Within r2SCAN+rVV10, Sr2Ag4SnSb3 in P-4m2 is found to have a bare conduction-electron plasma energy Ep of 3.32 eV, a minimum unscreened plasma energy over polarizations of 1.53 eV, a ħω of the lowest plasmon of 12.07 eV, a fraction of incident sunlight absorbed by an opaque specimen of 49 %, a daylight transmittance of a 10 nm film of 36 % and an energy width ΔE of the hyperbolic window of 0.35 eV. Within r2SCAN+rVV10, GaSAt in P21/c is found to have a ⟨V_Bader⟩(Ga) of 13.9 Å3, a ⟨V_Bader⟩(S) of 28.4 Å3 and a ⟨V_Bader⟩(At) of 47.9 Å3. The 119Sn Mössbauer parameters of AuGaSn in P-1 was studied in DFT-r2SCAN, where its Sn Mössbauer isomer shift with respect to CaSnO3 or SnO2 equals 2.55 mm/s, its quadrupole splitting (QS) at the Sn site equals -0.43 mm/s, its EFG Vzz (Sn) equals 4.86 ×10²¹ V/m² and its Sn quadrupolar asymmetry parameter ηQ equals 0.62. Within DFT-r2SCAN, Y2ScRhAl3Si2 in Amm2 is found to have a shear modulus of 80.2 GPa, an elastic modulus (E) of 193 GPa, a Poisson's ratio of 0.20, a density of 4.61 g/cm³, a bulk modulus −V(∂P/∂V) of 108 GPa and a universal anisotropy index A^U of 0.27. Within DFT-r2SCAN, Ni2RuAl3 in P4/mmm is found to have a maximum ρλ over the transport axes of 26.0 ×10⁻¹⁶ Ω m². Hf2Rh5Au in Pbam was studied in DFT-r2SCAN, where its hafnium 5d occupation number per atom equals 2.9, its DOS-weighted average of E − EF over occupied Hf 5d states equals -2.98 eV, its rhodium 4d occupation number per atom equals 8.3, its DOS-weighted average of E − EF over occupied Rh 4d states equals -2.57 eV, its gold 5d occupation number per atom equals 9.5 and its DOS-weighted average of E − EF over occupied Au 5d states equals -5.31 eV. Within DFT-r2SCAN, Li4RuIrO6 in C2 is found to have a formation enthalpy of -1.64 eV atom⁻¹. NbSn in P213 was studied in DFT-r2SCAN, where its ⟨V_Bader⟩(Nb) equals 17.5 Å3 and its ⟨V_Bader⟩(Sn) equals 22.8 Å3. Within r2SCAN+rVV10, C10H16N2S4 in P-1 is found to have a linear pressure coefficient of Eg of -61.1 meV/GPa, a calculated band gap volume deformation potential of 0.67 eV, a calculated rate of change of the minimum vertical gap with the natural logarithm of volume of 0.66 eV and a bulk modulus −V(∂P/∂V) of 11.0 GPa. NaNiHP2O7 in P-1 was studied in r2SCAN+U, where its ⟨V_Bader⟩(Na) equals 8.7 Å3, its ⟨V_Bader⟩(Ni) equals 9.0 Å3, its ⟨V_Bader⟩(H) equals 1.1 Å3, its ⟨V_Bader⟩(P) equals 2.8 Å3 and its ⟨V_Bader⟩(O) equals 14.6 Å3. Within r2SCAN+rVV10, La6Bi2SbSe3 in C2/m is found to have a Se-4p N(EF) per eV per Se atom of 0.052. Within r2SCAN+rVV10, BaCuSnAs2 in C2/m is found to have a CIE 1976 lightness of 71, a CIE a* of -2, a color parameter b* of 0.00 and a colour coordinate C* (CIELAB) of 2.